Within LDA, Ni6In5Sn [R32, rhombohedral] (+1.5% shear deformation between [0001] and [1-100]) is found to have a computed band gap E_g of 0.00 eV.